| Crystal | Space group | Method | Formation energy per atom [eV/atom] |
|---|---|---|---|
| Ba1 Mg3 O4 | P6_3/mmc, #194 | r2SCAN | -2.7 |